* Y2WO6 (space group P212121, #19): r²SCAN static dielectric constant ε0 18.1
* Y2O2(O2) (space group C2/m, #12): HSE06 static dielectric constant ε0 11.2